Relaxed structures from a DFT study of interstitial W in Al7BN8 (Cm)

They can include metastable forms and reference structures, such as a clean host or a free molecule. Learned potentials proposed many of the starting structures, and made any amorphous part.

A periodic cell (Al105B15N120W, charge +2, atomic moments summing to 1.6 μB), relaxed in r2SCAN with forces of up to 0.13 eV/Å left:
241
Lattice="9.7746 -9.1373 5.2844 -9.7746 -9.1373 -5.2844 4.8652 -9.1373 -10.5552" pbc="T T T"
Al 0.056 -22.851 -13.138
Al 0.053 -19.78 -13.132
N -1.866 -19.664 -13.074
N -1.866 -16.886 -13.073
Al -4.842 -16.752 -13.141
Al 0.053 -16.77 -13.132
Al 0.057 -13.699 -13.138
N 0.803 -21.321 -12.297
B -2.459 -18.275 -12.285
N -4.245 -15.249 -12.272
Al -2.405 -15.242 -12.265
N 0.803 -15.23 -12.297
N 0.644 -18.275 -12.246
N 2.971 -21.347 -10.719
N -1.936 -18.275 -10.661
N 2.971 -15.203 -10.719
N -1.897 -12.211 -10.673
Al 0.105 -21.332 -10.557
Al -4.931 -15.228 -10.565
Al 0.104 -15.218 -10.557
Al -0.007 -12.196 -10.552
N 3.109 -24.375 -10.536
Al -0.039 -18.275 -10.544
N 3.129 -18.275 -10.506
N -1.77 -15.237 -10.538
N 3.108 -12.175 -10.536
Al 2.484 -22.887 -9.651
Al 2.483 -19.825 -9.723
N 5.562 -19.829 -9.71
N -4.341 -16.728 -9.657
Al -2.488 -16.713 -9.687
Al 2.483 -16.724 -9.723
N 5.562 -16.721 -9.71
Al 2.484 -13.663 -9.651
N 5.471 -25.919 -9.633
N 5.467 -22.818 -9.629
N 0.6 -19.783 -9.617
N 0.6 -16.767 -9.617
Al -2.413 -13.752 -9.639
N -4.295 -13.744 -9.634
N 0.603 -13.693 -9.63
N 5.467 -13.732 -9.629
N 0.577 -10.686 -9.633
Al 2.466 -10.688 -9.644
N 5.471 -10.631 -9.633
Al -0.179 -19.998 -7.962
N 3.286 -19.998 -7.98
Al -0.179 -16.551 -7.962
N 3.286 -16.552 -7.98
Al 4.935 -22.896 -7.855
Al 5.219 -19.935 -7.936
Al 5.219 -16.615 -7.936
Al -4.845 -13.684 -7.857
Al 0.052 -13.687 -7.856
Al 4.935 -13.654 -7.856
Al 4.932 -10.662 -7.857
N 3.02 -23.026 -7.796
N 7.916 -22.726 -7.787
N 7.851 -19.916 -7.804
Al 9.782 -19.811 -7.839
Al 9.783 -16.74 -7.84
N 7.851 -16.635 -7.804
N -2.011 -16.547 -7.838
N -1.869 -13.826 -7.798
N 7.916 -13.824 -7.787
N 3.02 -13.523 -7.796
N -6.74 -10.805 -7.761
N 3.015 -10.776 -7.802
Al -4.814 -10.685 -7.826
Al 0.061 -10.646 -7.845
N -1.847 -10.537 -7.781
N 3.015 -7.499 -7.802
N -0.092 -18.274 -7.052
B 1.216 -18.274 -7.09
Al 2.487 -21.42 -6.988
N 5.744 -21.402 -6.974
B 7.344 -21.405 -6.961
N 0.641 -21.309 -7.007
N 10.399 -21.318 -6.989
W 3.166 -18.275 -7.028
N 5.448 -18.275 -6.985
Al 7.38 -18.275 -6.974
N 10.541 -18.275 -7.009
N -4.118 -15.207 -7.013
B -2.514 -15.206 -7.025
N 0.641 -15.24 -7.006
N 10.399 -15.233 -6.989
Al 2.487 -15.129 -6.989
N 5.744 -15.148 -6.974
B 7.344 -15.146 -6.961
B -7.327 -12.184 -6.983
N -4.238 -12.192 -6.976
Al -2.399 -12.18 -6.97
N 0.805 -12.179 -7.012
B 2.439 -12.163 -7.004
N 5.53 -12.164 -6.987
Al 7.37 -12.171 -6.981
N -4.076 -9.138 -7.013
B -2.436 -9.138 -6.982
N 0.642 -9.138 -6.99
Al 2.475 -9.138 -6.983
N 5.687 -9.138 -7.012
N 12.717 -18.275 -5.4
N -1.939 -15.239 -5.4
N 7.878 -15.202 -5.389
N -6.806 -12.184 -5.388
N 2.953 -12.19 -5.402
N -1.918 -9.138 -5.397
N 2.953 -6.085 -5.402
N 3.121 -21.298 -5.263
Al 14.622 -18.275 -5.268
N 3.12 -15.252 -5.263
Al -0.042 -15.236 -5.28
Al 9.768 -15.217 -5.267
Al -4.904 -12.181 -5.264
Al 0.115 -12.185 -5.253
Al 4.844 -12.184 -5.28
N 8.005 -12.175 -5.254
Al -0.017 -9.138 -5.275
N 3.098 -9.137 -5.261
Al 4.96 -9.138 -5.267
Al 0.115 -6.091 -5.254
Al 5.009 -21.338 -5.238
N 7.968 -18.275 -5.24
Al 9.871 -18.275 -5.247
Al 5.009 -15.212 -5.238
N -1.759 -12.188 -5.249
N -6.642 -9.138 -5.249
Al -4.764 -9.138 -5.248
Al -0.117 -18.274 -5.086
N 3.192 -18.275 -5.061
Al 5.1 -18.275 -5.095
N 0.594 -19.801 -4.363
N 0.594 -16.748 -4.363
Al 12.241 -16.725 -4.36
N 0.599 -13.751 -4.371
N -4.282 -13.675 -4.353
Al -2.406 -13.675 -4.369
Al 2.479 -13.738 -4.365
Al 7.362 -13.661 -4.355
N -4.279 -10.684 -4.352
Al -2.397 -10.693 -4.364
N 5.434 -10.684 -4.373
Al 7.287 -10.7 -4.403
Al -7.286 -10.626 -4.362
N 0.599 -10.639 -4.362
Al 2.478 -10.629 -4.368
Al -7.286 -7.65 -4.362
N -4.279 -7.592 -4.352
Al -2.397 -7.582 -4.365
N 0.599 -7.637 -4.362
Al 2.478 -7.646 -4.368
N 0.599 -4.524 -4.371
Al 2.478 -4.537 -4.365
Al 2.477 -19.869 -4.275
N 5.56 -19.835 -4.309
Al 7.431 -19.806 -4.332
Al -2.486 -16.751 -4.334
Al 2.476 -16.681 -4.275
N 5.559 -16.715 -4.309
Al 7.43 -16.744 -4.332
N 10.352 -16.727 -4.349
N 5.479 -13.669 -4.349
N 10.377 -13.72 -4.345
Al 0.044 -16.758 -2.557
Al 9.836 -16.768 -2.56
Al 0.061 -13.702 -2.59
Al 4.93 -13.728 -2.573
Al 9.826 -13.725 -2.572
N 7.764 -10.865 -2.554
Al 0.069 -10.674 -2.589
Al 4.945 -10.649 -2.579
Al 0.069 -7.601 -2.588
Al 4.945 -7.626 -2.579
Al 0.061 -4.573 -2.59
N -1.87 -16.877 -2.518
N 7.928 -16.876 -2.496
Al 4.961 -16.727 -2.541
N 3.035 -16.607 -2.476
N 3.022 -13.846 -2.526
N -1.856 -13.591 -2.531
N 7.906 -13.587 -2.514
N -1.849 -10.787 -2.519
N 3.028 -10.537 -2.528
N 3.028 -7.739 -2.528
N -1.849 -7.489 -2.519
N -1.856 -4.684 -2.531
N 3.021 -4.429 -2.526
N 0.819 -9.138 -1.756
N 0.648 -18.275 -1.718
Al 2.491 -18.275 -1.681
Al -2.399 -15.229 -1.703
N 0.809 -15.231 -1.735
B 2.447 -15.228 -1.699
N 5.537 -15.22 -1.692
Al 7.377 -15.232 -1.686
N 10.58 -15.234 -1.728
B 12.213 -15.249 -1.72
B -2.425 -12.197 -1.737
N 0.657 -12.194 -1.739
Al 2.494 -12.19 -1.72
N 5.657 -12.205 -1.728
B 7.261 -12.207 -1.74
Al -2.376 -9.138 -1.706
B 2.458 -9.138 -1.746
N 5.549 -9.137 -1.73
Al 7.402 -9.137 -1.702
B -2.425 -6.078 -1.737
N 0.656 -6.082 -1.739
Al 2.494 -6.086 -1.72
Al -2.399 -3.046 -1.703
N 0.809 -3.044 -1.735
N 3.012 -9.138 -0.161
N 2.969 -15.229 -0.104
N 7.835 -12.173 -0.116
Al 0.122 -15.236 0.024
Al 4.87 -15.232 0.02
N 8.016 -15.225 0.035
Al 0.011 -12.196 -0.028
N 3.128 -12.213 0.006
Al 4.99 -12.21 0.023
Al 9.732 -12.176 0.004
Al 0.163 -9.138 -0.003
Al 4.901 -9.137 -0.018
Al 0.011 -6.08 -0.028
N 3.128 -6.063 0.006
Al 4.99 -6.065 0.023
Al 0.122 -3.039 0.023
N 7.841 -9.137 0.106
Al 2.488 -13.68 0.92
N 5.493 -13.738 0.931
Al 7.369 -13.738 0.915
Al 2.567 -10.687 0.851
N 5.424 -10.654 0.936
Al 2.567 -7.589 0.851
N 5.424 -7.621 0.936
Al 2.487 -4.596 0.919
Al 7.289 -10.661 0.95
Al 9.819 -10.655 2.728
N 7.904 -10.536 2.767
B 7.322 -9.138 3.569

A periodic cell (Al105B15N120W), relaxed in r2SCAN:
241
Lattice="9.7746 -9.1373 5.2844 -9.7746 -9.1373 -5.2844 4.8652 -9.1373 -10.5552" pbc="T T T"
Al 0.071 -22.851 -13.134
Al 0.065 -19.782 -13.122
N -1.855 -19.667 -13.069
N -1.855 -16.882 -13.069
Al 0.065 -16.769 -13.123
Al -4.827 -16.746 -13.135
Al 0.071 -13.699 -13.134
N 0.814 -21.322 -12.293
B -2.446 -18.275 -12.274
N -4.236 -15.239 -12.273
Al -2.396 -15.231 -12.267
N 0.814 -15.229 -12.293
N 0.653 -18.275 -12.244
N 2.977 -21.334 -10.715
N -1.928 -18.275 -10.657
N 2.977 -15.215 -10.716
N -1.874 -12.201 -10.673
Al 0.11 -21.335 -10.551
Al -4.915 -15.222 -10.562
Al 0.11 -15.216 -10.551
N 3.124 -24.368 -10.522
Al -0.026 -18.275 -10.531
N 3.138 -18.275 -10.494
N -1.766 -15.222 -10.544
Al 0.011 -12.193 -10.547
N 3.123 -12.181 -10.522
Al 4.865 -9.138 -10.546
Al 2.478 -19.812 -9.668
N 5.593 -19.822 -9.699
N -4.323 -16.725 -9.658
Al -2.463 -16.699 -9.676
Al 2.478 -16.738 -9.669
N 5.594 -16.728 -9.699
N 5.485 -25.916 -9.628
Al 2.497 -22.873 -9.637
N 5.476 -22.81 -9.622
N 0.59 -19.795 -9.631
N 0.59 -16.755 -9.631
N -4.287 -13.734 -9.634
Al -2.404 -13.736 -9.643
N 0.615 -13.689 -9.627
Al 2.497 -13.677 -9.637
N 5.476 -13.74 -9.622
N 0.601 -10.686 -9.626
Al 2.486 -10.69 -9.634
N 5.485 -10.634 -9.628
N 3.314 -20.046 -7.996
N 3.314 -16.504 -7.997
Al -0.133 -19.957 -7.934
Al 5.174 -19.904 -7.921
Al -0.133 -16.594 -7.934
Al 5.175 -16.645 -7.921
Al -4.833 -13.678 -7.856
Al 0.055 -13.688 -7.854
Al 4.947 -10.666 -7.851
N 3.025 -23.029 -7.779
Al 4.941 -22.872 -7.845
N 7.935 -22.726 -7.792
N 7.895 -19.918 -7.792
Al 9.815 -19.812 -7.835
Al 9.815 -16.738 -7.835
N 7.895 -16.633 -7.792
N -1.996 -16.503 -7.841
N -1.863 -13.797 -7.805
N 7.935 -13.824 -7.792
Al 4.941 -13.678 -7.845
N 3.025 -13.521 -7.779
N -6.738 -10.816 -7.755
N 3.033 -10.773 -7.794
Al -4.812 -10.681 -7.837
Al 0.077 -10.645 -7.84
N -1.831 -10.529 -7.776
N 3.033 -7.502 -7.794
N -0.181 -18.275 -7.083
B 1.211 -18.275 -7.08
Al 2.486 -21.385 -6.994
N 5.77 -21.382 -6.977
B 7.362 -21.376 -6.962
N 0.635 -21.329 -7.003
N 10.422 -21.322 -6.983
W 3.033 -18.275 -7.009
N 5.492 -18.275 -6.981
Al 7.387 -18.275 -6.968
N 10.569 -18.275 -7.001
N -4.108 -15.199 -7.011
B -2.5 -15.209 -7.039
N 0.635 -15.221 -7.003
Al 2.485 -15.165 -6.994
N 5.77 -15.168 -6.976
B 7.362 -15.174 -6.962
N 10.422 -15.228 -6.982
B -7.315 -12.176 -6.984
N -4.23 -12.183 -6.972
Al -2.39 -12.171 -6.968
N 0.816 -12.175 -7.008
B 2.453 -12.176 -7
N 5.539 -12.174 -6.989
Al 7.379 -12.182 -6.982
N -4.066 -9.137 -7.01
B -2.421 -9.137 -6.986
N 0.659 -9.138 -6.982
Al 2.493 -9.138 -6.976
N 5.7 -9.138 -7.01
N 12.738 -18.275 -5.385
N -1.927 -15.231 -5.391
N 7.901 -15.212 -5.388
N -6.795 -12.184 -5.379
N 2.967 -12.19 -5.394
N -1.904 -9.138 -5.388
N 2.967 -6.085 -5.393
N 3.13 -21.296 -5.259
N 3.129 -15.254 -5.259
Al -0.029 -15.236 -5.278
Al 9.785 -15.22 -5.263
Al -4.893 -12.179 -5.26
Al 4.859 -12.19 -5.277
N 8.009 -12.191 -5.26
Al -0.002 -9.138 -5.267
N 3.116 -9.137 -5.253
Al 4.981 -9.137 -5.262
Al 5.018 -21.321 -5.245
Al -0.052 -18.275 -5.162
N 8.007 -18.275 -5.238
Al 9.896 -18.275 -5.242
Al 5.018 -15.229 -5.245
N -1.747 -12.18 -5.245
Al 0.13 -12.184 -5.249
N -6.633 -9.138 -5.248
Al -4.755 -9.138 -5.249
N -1.746 -6.095 -5.245
Al 0.13 -6.091 -5.249
Al 5.072 -18.275 -5.121
N 3.224 -18.275 -4.982
N 0.59 -19.809 -4.352
N 0.589 -16.741 -4.352
Al -2.386 -13.674 -4.364
N 0.611 -13.745 -4.362
Al 2.491 -13.748 -4.365
Al 7.371 -13.677 -4.359
Al -2.385 -10.691 -4.354
N 5.452 -10.687 -4.374
Al 7.312 -10.714 -4.391
Al -7.273 -10.627 -4.358
N 0.617 -10.638 -4.353
Al 2.499 -10.631 -4.358
Al -7.273 -7.649 -4.358
Al -2.385 -7.585 -4.354
N 0.616 -7.638 -4.353
Al 2.499 -7.644 -4.358
N 0.611 -4.53 -4.362
Al 2.491 -4.527 -4.364
Al 2.476 -19.842 -4.293
N 5.583 -19.829 -4.309
Al 7.442 -19.797 -4.334
Al -2.451 -16.755 -4.326
Al 7.442 -16.753 -4.334
Al 2.475 -16.707 -4.293
N 5.583 -16.721 -4.309
N 10.375 -16.728 -4.342
Al 12.261 -16.722 -4.35
N -4.264 -13.67 -4.349
N 5.488 -13.679 -4.35
N 10.39 -13.724 -4.342
N -4.268 -10.681 -4.346
N -4.268 -7.595 -4.346
Al 0.056 -16.76 -2.56
Al 9.851 -16.769 -2.556
Al 4.962 -16.731 -2.553
Al 0.078 -13.701 -2.581
Al 4.941 -13.734 -2.572
Al 9.83 -13.726 -2.569
N 7.779 -10.91 -2.557
Al 0.085 -10.671 -2.577
Al 4.982 -10.645 -2.572
Al 0.085 -7.604 -2.577
Al 4.981 -7.63 -2.572
Al 0.077 -4.575 -2.581
N -1.855 -16.874 -2.497
N 7.943 -16.883 -2.491
N 3.036 -16.597 -2.471
N 3.032 -13.843 -2.522
N -1.838 -13.588 -2.525
N 7.912 -13.616 -2.521
N -1.835 -10.781 -2.513
N 3.055 -10.533 -2.52
N 3.055 -7.741 -2.52
N -1.835 -7.494 -2.513
N -1.839 -4.687 -2.525
N 3.032 -4.432 -2.521
B 7.275 -12.203 -1.755
N 0.658 -18.275 -1.711
Al 2.503 -18.275 -1.688
Al -2.377 -15.224 -1.692
N 0.819 -15.231 -1.726
B 2.459 -15.236 -1.7
N 5.545 -15.229 -1.688
Al 7.385 -15.242 -1.683
N 10.591 -15.238 -1.723
B 12.227 -15.237 -1.716
B -2.412 -12.193 -1.717
N 0.672 -12.191 -1.727
Al 2.513 -12.186 -1.71
N 5.666 -12.213 -1.727
Al -2.366 -9.138 -1.683
N 0.84 -9.138 -1.744
B 2.484 -9.138 -1.729
N 5.608 -9.137 -1.728
Al 7.501 -9.138 -1.695
B -2.412 -6.082 -1.718
N 0.672 -6.084 -1.727
Al 2.513 -6.089 -1.71
Al -2.377 -3.051 -1.693
N 0.819 -3.044 -1.726
N 3.05 -9.138 -0.153
N 2.98 -15.228 -0.095
N 7.848 -12.181 -0.107
Al 0.136 -15.228 0.032
Al 4.881 -15.233 0.024
Al 0.018 -12.176 -0.011
N 3.15 -12.211 0.014
Al 5.013 -12.21 0.028
Al 9.745 -12.176 0.007
Al 0.172 -9.138 0.016
Al 4.947 -9.138 -0.016
Al 0.018 -6.099 -0.011
N 3.15 -6.064 0.014
Al 5.014 -6.065 0.028
Al 0.135 -3.048 0.032
N 7.873 -9.137 0.136
Al 2.498 -13.675 0.924
N 5.511 -13.743 0.935
Al 7.388 -13.738 0.92
Al 2.588 -10.685 0.868
N 5.455 -10.658 0.942
Al 2.589 -7.591 0.868
N 5.455 -7.617 0.942
Al 2.498 -4.601 0.924
Al 7.324 -10.657 0.958
Al 9.831 -10.653 2.724
N 7.92 -10.539 2.788
B 7.34 -9.138 3.577

A periodic cell (Al105B15N120W, charge -2, atomic moments summing to 1.5 μB), relaxed in r2SCAN with forces of up to 0.10 eV/Å left:
241
Lattice="9.7746 -9.1373 5.2844 -9.7746 -9.1373 -5.2844 4.8652 -9.1373 -10.5552" pbc="T T T"
Al 0.062 -22.851 -13.143
Al 0.062 -19.791 -13.143
N -1.86 -19.68 -13.085
N -1.851 -16.882 -13.074
Al -4.849 -16.729 -13.129
N 0.804 -21.321 -12.297
N 0.646 -18.274 -12.284
B -2.427 -18.241 -12.261
N -4.238 -15.214 -12.287
Al -2.397 -15.221 -12.285
N 0.796 -15.231 -12.326
N 2.959 -15.252 -10.768
N 2.978 -21.32 -10.689
N -1.888 -18.262 -10.684
N -1.914 -12.183 -10.695
Al 0.097 -21.32 -10.553
Al 0 -18.271 -10.565
Al -4.9 -15.216 -10.568
N -1.762 -15.227 -10.559
Al 0.115 -15.237 -10.566
Al -0.011 -12.182 -10.566
N 3.148 -12.182 -10.582
N 3.105 -24.369 -10.531
N 3.104 -18.271 -10.531
Al 2.483 -22.866 -9.656
N 5.481 -22.824 -9.652
Al 2.483 -19.775 -9.656
N 5.481 -19.817 -9.652
Al -2.397 -16.714 -9.657
N -4.282 -13.722 -9.654
Al -2.408 -13.74 -9.668
N 0.602 -13.697 -9.67
Al 2.488 -13.712 -9.727
N 5.552 -13.728 -9.692
N 0.601 -10.668 -9.67
Al 2.487 -10.654 -9.726
N 5.552 -10.638 -9.691
N 5.458 -25.943 -9.619
N 0.598 -19.78 -9.648
N 0.606 -16.771 -9.644
Al 2.488 -16.772 -9.64
N -4.271 -16.704 -9.645
N 5.458 -16.698 -9.619
N 3.197 -14.041 -8.052
N 3.197 -10.325 -8.052
Al 4.948 -22.846 -7.874
Al 0.053 -19.816 -7.871
Al 4.948 -19.794 -7.875
Al 0.062 -16.754 -7.865
Al 0.013 -13.762 -7.897
Al 5.038 -13.796 -7.92
Al -4.795 -13.685 -7.868
Al -4.795 -10.681 -7.868
Al 0.013 -10.604 -7.897
Al 5.038 -10.57 -7.92
N 3.031 -22.94 -7.817
N 7.909 -22.71 -7.826
N 7.909 -19.931 -7.826
N 3.031 -19.701 -7.817
N 3.013 -16.975 -7.777
Al 4.925 -16.774 -7.845
N -1.852 -16.637 -7.818
N 7.924 -16.621 -7.789
N -1.887 -13.869 -7.828
N 7.915 -13.824 -7.801
N -6.719 -10.813 -7.811
N -1.888 -10.496 -7.828
N 3.013 -7.391 -7.777
N 0.507 -12.183 -7.1
W 2.658 -12.183 -7.107
N 5.463 -12.183 -7.067
N 0.647 -21.32 -7.005
Al 2.488 -21.32 -6.992
N 5.701 -21.32 -7.028
B 7.332 -21.32 -7.022
N 10.418 -21.32 -7.007
N 0.806 -18.296 -7.027
B 2.454 -18.306 -7.021
N 5.537 -18.289 -7.002
Al 7.377 -18.282 -7
N 10.571 -18.272 -7.041
Al 2.494 -15.328 -6.955
N 5.742 -15.27 -6.997
B 7.348 -15.262 -6.976
N -4.069 -15.225 -7.024
B -2.449 -15.226 -7.021
N 0.649 -15.245 -6.998
N 10.421 -15.23 -7
B -7.29 -12.183 -7.031
N -4.182 -12.183 -7.005
Al -2.319 -12.183 -6.979
Al 7.343 -12.183 -7
N -4.069 -9.141 -7.024
B -2.449 -9.14 -7.021
N 0.649 -9.12 -6.998
N 5.742 -9.096 -6.997
Al 2.494 -9.038 -6.954
N 12.734 -18.251 -5.483
N 2.977 -18.321 -5.405
N -1.913 -15.234 -5.418
N 7.887 -15.241 -5.399
N -6.74 -12.183 -5.424
N -1.913 -9.132 -5.418
N 2.977 -6.046 -5.405
N 3.131 -21.32 -5.27
Al 5.005 -21.32 -5.272
Al 0.116 -18.29 -5.273
Al 4.874 -18.287 -5.284
N 8.013 -18.276 -5.275
Al 9.889 -18.266 -5.281
Al -0.018 -15.244 -5.281
Al 5.002 -15.248 -5.255
Al 9.775 -15.232 -5.28
Al -4.845 -12.183 -5.293
Al 0.239 -12.183 -5.261
N 7.99 -12.183 -5.274
N -6.62 -9.15 -5.257
Al -4.746 -9.141 -5.268
Al -0.018 -9.122 -5.281
Al 5.002 -9.117 -5.255
Al 0.116 -6.076 -5.273
N 3.131 -15.323 -5.216
N -1.718 -12.183 -5.237
B 2.834 -12.183 -5.233
Al 4.89 -12.183 -5.242
N 3.131 -9.044 -5.215
N 0.611 -19.834 -4.373
Al 2.493 -19.847 -4.368
N 5.492 -19.782 -4.369
Al 7.367 -19.763 -4.384
Al -2.393 -16.785 -4.393
N 0.606 -16.754 -4.364
N 5.504 -16.799 -4.361
Al 7.378 -16.789 -4.373
N 10.382 -16.731 -4.359
Al 12.263 -16.731 -4.355
N -4.254 -13.683 -4.362
Al -2.361 -13.669 -4.369
N 5.526 -13.72 -4.378
Al 7.378 -13.688 -4.376
N 10.373 -13.723 -4.364
N -4.254 -10.684 -4.362
Al -2.361 -10.697 -4.368
Al 7.378 -10.677 -4.377
Al -7.229 -10.649 -4.39
N 5.526 -10.646 -4.379
N -4.268 -7.593 -4.375
Al -2.393 -7.581 -4.393
N 0.606 -7.613 -4.364
N 0.611 -4.532 -4.373
Al 2.494 -4.519 -4.368
Al 2.489 -16.805 -4.341
N 0.569 -13.784 -4.315
N 0.569 -10.582 -4.315
Al -7.291 -7.687 -4.344
Al 2.489 -7.562 -4.341
Al 2.446 -13.934 -4.175
Al 2.446 -10.433 -4.175
N 3.222 -12.183 -3.836
N -1.852 -16.872 -2.556
Al 0.066 -16.783 -2.584
Al 4.946 -16.756 -2.583
Al 9.836 -16.749 -2.581
Al 4.88 -13.727 -2.617
Al 9.828 -13.688 -2.586
Al 4.88 -10.639 -2.617
Al -4.804 -7.63 -2.601
Al 0.065 -7.583 -2.584
Al 4.946 -7.61 -2.583
N -1.852 -7.493 -2.556
N -1.85 -4.691 -2.566
Al -4.814 -4.554 -2.608
Al 0.066 -4.57 -2.599
N 7.922 -16.866 -2.534
N 3.042 -16.737 -2.511
Al 0.06 -13.717 -2.546
N -1.854 -13.58 -2.508
N 7.917 -13.575 -2.535
N -1.854 -10.786 -2.508
N 7.917 -10.79 -2.535
Al 0.06 -10.65 -2.546
N 3.042 -7.629 -2.512
N 3.055 -4.416 -2.526
N 2.993 -14.091 -2.356
N 2.993 -10.275 -2.356
Al 2.546 -12.183 -1.9
N 5.677 -12.183 -1.774
B -2.427 -6.112 -1.754
N 0.839 -3.046 -1.762
N 0.659 -18.298 -1.73
Al 2.502 -18.328 -1.694
N 0.781 -15.283 -1.701
Al -2.378 -15.234 -1.711
N 5.533 -15.233 -1.729
Al 7.367 -15.222 -1.723
N 10.581 -15.208 -1.743
B 12.229 -15.198 -1.736
B -2.425 -12.183 -1.721
N 0.68 -12.183 -1.747
B 7.312 -12.183 -1.749
Al -2.378 -9.132 -1.712
N 0.781 -9.083 -1.701
N 5.533 -9.132 -1.729
Al 7.367 -9.144 -1.723
N 0.66 -6.068 -1.73
Al 2.502 -6.038 -1.694
Al -2.378 -3.045 -1.745
B 2.454 -15.298 -1.635
B 2.454 -9.068 -1.635
N 2.968 -15.294 -0.052
N 3.117 -12.183 -0.065
N 7.851 -12.183 -0.141
N 2.968 -9.073 -0.052
Al 0.114 -15.252 0.036
Al 4.868 -15.241 -0.012
N 8.015 -15.224 0.002
Al 0.026 -12.183 -0.028
Al 4.988 -12.183 -0.02
Al 9.751 -12.183 -0.01
Al 0.114 -9.114 0.036
Al 4.868 -9.125 -0.012
N 8.015 -9.142 0.002
Al -0.007 -6.075 -0.02
N 3.154 -6.08 0.027
Al 5.029 -6.088 0.017
Al 0.163 -3.046 -0.002
Al 2.501 -13.672 0.864
N 5.484 -13.728 0.894
Al 7.365 -13.736 0.885
Al 2.501 -10.694 0.864
N 5.484 -10.638 0.894
Al 7.365 -10.63 0.885
N 5.507 -7.637 0.91
Al 2.483 -7.543 0.941
Al 2.546 -4.581 0.894
Al 4.96 -10.675 2.676
Al 9.841 -10.66 2.686
N 7.925 -10.538 2.718
Al 4.971 -7.6 2.683
B 7.348 -9.117 3.531
Al 9.767 -9.154 5.265
